- MgGa2SiN4 (I-42m): r2SCAN hull distance 29 meV/atom, cohesive energy (E_coh) 4.88 eV atom⁻¹, ρ 4.70 g/cm3